crystal; method; remark; ETS − EIS, with the reactants adsorbed separately as the initial state [eV]
CHC(O)CC(C)O + O → CC(O)CC(C)O + OH reaction with all species adsorbed on Mo(321); r2SCAN+rVV10//rev-vdW-DF2; the same calculation in rev-vdW-DF2 missed its lab check; 1.68
the reaction RuCp2* + O* → Ru(cyclo[CCHCHCHCH])(Cp)* + OH* on Ru(10-15); RPBE//rev-vdW-DF2; a lower minimum lies just before the saddle; 1.23